First-principles data

CrO₂Cl₂ [P2₁, #4] by HSE06+D3 -> calculated smallest direct gap 3.708 eV
BaAl₂TiO₆ [P4/mmm, #123], same cell size and shape as BaAl₂HfO₆ by GW (G0W0 from r²SCAN) -> calculated smallest direct gap 1.611 eV
K₅CuSb₂ [R3̄m, #166] by sX-LDA -> calculated smallest direct gap 1.008 eV
ordered CdSe₀.₇₅Te₀.₂₅ [Cm, #8], +2.4% biaxial strain parallel to (100) by DFT (PBEsol) -> calculated smallest direct gap 0.348 eV
LuF₃ [Pm3̄m, #221] by PBE0 -> calculated smallest direct gap 9.710 eV
ordered Mg₀.₃₇₅Cd₀.₂₅Zn₀.₃₇₅O [Cm, #8], pressurized to 6 GPa by DFT (PBEsol) -> calculated smallest direct gap 0.600 eV
ordered Ge₁.₅Si₁.₅N₄ [R3, #146], ε_[0001] = +3%, uniaxial by HSE06 hybrid DFT -> calculated smallest direct gap 4.580 eV, energy relative to the unstrained cell 12.57 meV/atom, uniaxial stress, positive in tension 13.15 GPa
MgTiBr6 [R-3] by DFT-LDA -> calculated smallest direct gap 1.198 eV
ordered Cs₀.₅K₀.₅TiO₆I [C2, #5], +2.4% biaxial strain parallel to (001) by evGW@r²SCAN -> calculated smallest direct gap 5.605 eV
C₆H₅NO₃ [P2₁/m, #11], pressurized to 2 GPa by CAM-B3LYP -> calculated smallest direct gap 6.900 eV
ScHf₂NbO₈ [I4̄m2, #119] by r2SCAN meta-GGA -> calculated smallest direct gap 3.054 eV
Ti₂RuNiBi₂ [I4̄2d, #122], same cell size and shape as Ti₂RuNiSb₂ by DFT (PBEsol) -> calculated smallest direct gap 0.561 eV
ordered In₀.₅Al₀.₅As [P3m1, #156] by r²SCAN0+SOC -> calculated smallest direct gap 1.933 eV
Ag2HgSiSeTe3 [P1] by HSE06 hybrid DFT -> calculated smallest direct gap 0.808 eV
PbGe₃Te₄ [R3m, #160], pressurized to 1 GPa by QSGW -> calculated smallest direct gap 1.001 eV, median energy of the optical transitions 2.398 eV
Cl [Cmce, #64] by evGW0@r²SCAN -> calculated smallest direct gap 7.043 eV